We ran PBEsol+SOC on NbMn2Te6 (C2/m) and found that its magnetization M is 0.47 μ_B/atom.